Calculated properties

* amorphous InGaZnO4 with a low mass density of 5.53 g cm⁻³, O atom (bonded to 4 In at 2.06 to 2.42 Å), pristine structure from quench run 4: HSE06 on r²SCAN geometries (remark: such values missed their lab check; a learned potential made the glass) electric quadrupole coupling constant C_Q of the O-17 nucleus 3.65 MHz
* gas-phase reaction VCl → V + Cl: r²SCAN-D4//PBE0-D3(BJ) (remark: a ground state's spin is unsure) bond strength as the dissociation enthalpy at T = 298 K 481.0 kJ/mol
* α-aluminum(III) oxide in R-3c, No. 167, H–Hf defect pair (H(i)–Hf(Al)), charge -2, C1 symmetry, local vibrational mode: the 2nd highest of 3: PBEsol at r²SCAN's lattice harmonic vibrational frequency 1709 cm⁻¹
* gas-phase reaction Sn(NEtMe)4 + H2O → Sn(NEtMe)3(OH) + HNEtMe: PBE0-D3(BJ) magnitude of the imaginary vibrational frequency at the first-order saddle point 878 cm⁻¹, O-H distance of the breaking bond at the TS 1.191 Å, Sn-N distance of the breaking bond at the TS 2.166 Å, length of the incipient N-H bond at the first-order saddle point 1.293 Å, length of the incipient Sn-O bond at the first-order saddle point 2.402 Å
* HfZrO4 in P-1, interstitial Mg, an ordered alloy: r²SCAN with HSE06 band edges (remark: the carriers may be the host's own; a lower state may be missing; a further charge may be stable) upper limit of the stable charge-state range 2 e, minimum stable charge q_min 1 e
* zinc-blende GaP in F-43m, vacancy on P's site, charge +3, no free-carrier scattering, 1e20 defects/cm³: PBEsol (partly with r²SCAN force constants) + T-matrix and Boltzmann transport (remark: the same calculation in r2SCAN missed its lab check on dopants that give free carriers; the defect's scattering is probably a little low; a lower structure may have been missed; this charge state may not be the stable one) phonon thermal conductivity degradation (T = 300 K) 74 %, defect-induced thermal resistivity at 300 K 30 m K/kW
* gaseous IrCl, name: iridium monochloride: ωB97M-V//ωB97X-D3(BJ) (remark: not a one-electron transition, so may not be a spectrum's first strong band) contribution of iridium 5d atomic orbitals to the molecular orbital that loses an electron on vertical ionization 84 %, contribution of chlorine 3p atomic orbitals to the molecular orbital that loses an electron on vertical ionization 13 %, √⟨r²⟩ of the orbital emptied upon vertical ionization 1.3 Å
* bare rutile TiO2(110), reaction Hf(NMe2)4 → Hf(NMe2)3* + NMe2* (dissociative adsorption), 1.15 nm² cell: RPBE//r²SCAN+rVV10 (remark: not checked against measurements; charge probably enters the slab's conduction band, so it's sensitive to the k-mesh and method; sensitive to the slab's thickness) ΔE_ads before reaction (negative if bound) 1.47 eV
* gas-phase dissociation NHtBu⁻ → NtBu + H⁻, parent molecule: tert-butylaminyl radical: ωB97M-V//ωB97X-D3(BJ) (remark: not checked against measurements) reaction energy for dissociation at 0 K 3.62 eV
* bixbyite In2O3 in Ia-3, N on O's site next to Si on In's site, charge 0, C1 symmetry, local vibrational mode: the 6th highest of 7 found about its light atoms, in a phonon gap: DFT-r2SCAN (remark: its lab check passed, but had no case like this; the structure may be metastable in r2SCAN) harmonic vibrational frequency 278 cm⁻¹, harmonic wavenumber after ¹⁴N → ¹⁵N isotopic substitution at the defect N atom 278 cm⁻¹, harmonic vibrational frequency with silicon-30 substituted for the defect's silicon-28 atom 277 cm⁻¹, ¹⁸O-labelled mode wavenumber in the harmonic approximation (label replacing one ¹⁶O at 1.72 Å from the Si of the defect) 274 cm⁻¹
* near-interface oxygen vacancy at SiO2/4H-SiC(11-20), layer: amorphous SiO2, distance from interface 2: 4.0 Å, bonded atoms: 2 Si: HISS (remark: one site in one model; a metastable level in HSE06; not converged with the cell's size; the same calculation in HSE06 missed its lab check) (+2/+1) charge transition level above the VBM of 4H-SiC 1.45 eV, (+1/0) charge transition level above the VBM of 4H-SiC 0.74 eV
* AlN(10-10)-supported Ni_4 cluster (bare support), before reaction with the surface: HSE06+D3(BJ)//r²SCAN+rVV10 (remark: the same calculation in r2SCAN+rVV10 missed its lab check; the flat form isn't level) energy of the heaped or upright form less the flat-lying form 0.11 eV
* C in-diffusion at θ-CuAl2(001) (Al termination), from the most stable adsorbed state of C to its most stable absorbed state at depth ≤ 2.15 Å, at 1.4 atoms/nm²: RPBE + harmonic transition-state theory on rescaled rev-vdW-DF2 geometries and vibrations (remark: not checked against measurements) log₁₀(k/s⁻¹) at 200 °C 0.2, log₁₀(k/s⁻¹) at 300 °C 2.5, log₁₀(k/s⁻¹) at 400 °C 4.0
* (Mg, Ti)-codoped AlN in the rocksalt structure (25% and 25% of cation sites, respectively), cell and ions relaxed to zero stress, single Al24Mg12Ti12N48 SQS cell: DFT (LDA) (remark: not checked against measurements) a-axis length 4.123 Å
* Ti-alloyed polar Pca2₁ ZrO2 with Ti on 25% of cation sites, cell and ions relaxed to zero stress, single Zr24Ti8O64 SQS cell: r²SCAN+rVV10 volume per cation 33.28 Å^3, mean polar displacement of the anions from their fluorite sites 0.192 Å
* B-decorated Σ3(111)/[1-10] coherent twin GB in fcc-Ir, interstitial solute, areal density 3.12 nm⁻²: PBEsol + Landauer transport (remark: the same calculation in r2SCAN missed its lab check on pure metals' clean boundaries; the solute hardly binds there; the solute's site lies off the boundary plane; may not be converged) solute-induced increase in specific grain boundary resistance 0.0764 fΩ m², specific resistance 0.173 fΩ m², mean electron reflection probability 24.9 %, area-normalized Landauer conductance 1.439 ×10¹⁵ S/m²
* bare Cu(111), 2,2,6,6-tetramethyl-3,5-heptanedione (enol) adsorbed, 1.48 nm² cell: r²SCAN+rVV10 adsorption-induced change in cell dipole moment, positive with the positive end outward 0.88 e Å, ΔΦ_ads -1.08 eV, ΔZPE for adsorption -0.05 eV, ΔS_ads^harm at 250 °C, 1 bar -175 J/(mol K)
* *C2H6 → *C2H5 + *H on the N/Ti-terminated TiN(100) facet: RPBE//rev-vdW-DF2 ETS − E(gas-phase reactant) 1.89 eV
* CH3CH2CH2CH/Al3Ti(110) (Al-terminated): optB88-vdW//rev-vdW-DF2 (remark: the same calculation in rev-vdW-DF2 missed its lab check) formation energy (reference species: CH4(g), H2(g)) 2.59 eV
* W native oxide, modeled as a-WO3 with 4.1 OH/nm², reaction O-H* + Hf(NMe2)4 → O-Hf(NMe2)3* + HNMe2 (Hf(NMe2)4 = tetrakis(dimethylamido)hafnium) at a full inhibitor layer of bis(dimethylamino)dimethylsilane (bound by SiMe2(NMe2)2 + 2 H* → SiC4H13N* + C2H7N; 2.0 per nm²), less one molecule per cell,, A = 1.46 nm² per cell: optB88-vdW//r²SCAN+rVV10 (remark: not checked against measurements; from a constrained structure, not a true saddle; one patch of a glass that a learned potential made; the true top may be higher) transition-state level, with the zero of energy at the separated reactants -0.23 eV, transition-state energy relative to the adsorbed state 0.98 eV, change in transition-state energy on inhibition, inhibited minus uninhibited, most favourable site on each surface 1.23 eV
* amorphous SiO2 with an orthorhombic Hf0.5Zr0.5O2(100) overlayer, O atom (bonded to 1 Zr at 1.89 Å and 1 Hf at 1.94 Å with an angle of 124°; 5.1 Å from the defect's centre; 0.1 Å into the orthorhombic Hf0.5Zr0.5O2 from the interface) at an O vacancy (charge 0; 0.7 Å into the amorphous SiO2 from the interface) in a stack: PBEsol ΔSCF on HSE06 geometries (remark: atoms' shifts narrowly missed their lab check; one small model of the interface; the alloy is an ordered stand-in; atoms move off their sites) O 1s final-state shift relative to the mean line of the defect-free orthorhombic Hf0.5Zr0.5O2 interior 0.06 eV
* gas-phase dissociative ionization e⁻ + SiCl3(OPh) → SiCl2(OPh)⁺ + Cl + 2 e⁻: ωB97M-V//ωB97X-D3(BJ) (remark: not checked against measurements) Eth (thermochemical, 0 K) 12.03 eV
* alpha-quartz silicon(IV) oxide, H–Zr defect pair (H(i)–Zr(Si)), charge -1, C1 symmetry, local vibrational mode: the highest of 4, mainly a stretch of Zr-H: HSE06 at r²SCAN's lattice harmonic wavenumber for a supercell of 72 lattice sites with single-k-point sampling 1609 cm⁻¹
* gas-phase electron-impact dissociative ionization GeCl2Br + e⁻ → Cl⁺ + GeClBr + 2e⁻: ωB97M-V//ωB97X-D3(BJ) (remark: not checked against measurements) Eth (thermochemical, 0 K) 14.93 eV
* CH2C(CH2)NCHC* on the Ni-terminated δ-Ni2Si(100) surface (axes b < a < c): RPBE//rev-vdW-DF2 (remark: the same calculation in rev-vdW-DF2 missed its lab check; the surface itself rearranges) formation energy (gas-phase references: CH4, NH3, H2) 8.36 eV
* fluorine substituted for oxygen at the 180° domain wall on the (11-20) plane of LiNbO3 (space group R3c), wall of Y type, charge +1, defect at (0.875, 0.25, 0.625) in the non-polar parent phase's rhombohedral cell, coverage of one defect per 82 Å² of wall: PBEsol on r²SCAN+rVV10 geometries (remark: not checked against measurements; uncorrected for its images' field, which can attract the wall) energy barrier for the domain wall to step through the defect in the easier direction 0.059 eV, migration barrier for the domain-wall step through the defect, harder direction 0.079 eV, overall barrier to wall passage through the defect, lower-barrier direction 0.222 eV, overall energy barrier for the domain wall to pass the defect, harder direction 0.258 eV
* surface reaction CHCO_ads → CHC_ads + O_ads on single-crystal Ru(0001): optB88-vdW//rev-vdW-DF2 (remark: the same calculation in rev-vdW-DF2 missed its lab check) Ea from the adsorbed reactant 1.25 eV
* transition state of the gas-phase protolysis Rh(C2H4)2Cp + HCOOH → Rh(C2H4)2(HCOO) + CpH, S = 0 pathway: ωB97X-D3(BJ) length of the forming H–C bond 1.42 Å, Mayer bond order between the bond-forming H and C atoms 0.46
* amorphous indium gallium zinc oxide with an atomic ratio of In:Ga:Zn = 1:3:2, O atom (bonded to 1 In, 1 Ga and 2 Zn at 1.91 to 2.23 Å), pristine structure from quench run 5: r²SCAN with semicore states (remark: such values missed their lab check; a learned potential made the glass) electric quadrupole coupling constant C_Q of the O-17 nucleus 3.07 MHz
* bare W(110), reaction HfCl4 → HfCl3* + Cl* at a full inhibitor layer of 1-hexene (bound by BuCHCH2 → C6H11* + ½ H2; 3.4 per nm²), less one molecule per cell,, 1.48 nm² cell: rev-vdW-DF2//r²SCAN+rVV10 (remark: not checked against measurements; the inhibitors move aside, over an unknown barrier; the top may be a constrained point on the way into the layer) transition-state level, with the zero of energy at the separated reactants -0.34 eV, change in transition-state energy on inhibition, inhibited minus uninhibited, most favourable site on each surface 2.28 eV
* wurtzite AlN with Sc replacing Al at the 180° domain wall on (21-30), IDB* wall with one kink per 2.5 unit cells, moving by kink propagation, q = 0, wall area per defect 123 Å²: r²SCAN on r²SCAN+rVV10 geometries (remark: not checked against measurements) energy barrier for the domain wall to step through the defect in the easier direction 1.293 eV, migration barrier for the domain-wall step through the defect, harder direction 1.302 eV, overall barrier to wall passage through the defect, lower-barrier direction 1.619 eV, overall energy barrier for the domain wall to pass the defect, harder direction 1.678 eV, Eb of the pristine domain wall (same wall area) 1.519 eV
* an adlayer of acac on Al-terminated RuAl(100), 1.61 nm² cell, acac: acetylacetonate: rev-vdW-DF2 WF at 0.6 per nm² 3.80 eV, adsorbate Bader charge, averaged over the adlayer, at 0.6 adsorbates/nm² -2.34 e, WF at 2.5 per nm² 2.97 eV, adsorbate Bader charge, averaged over the adlayer, at 2.5 adsorbates/nm² -1.40 e, WF at 3.1 per nm² 2.82 eV, adsorbate Bader charge, averaged over the adlayer, at 3.1 adsorbates/nm² -1.36 e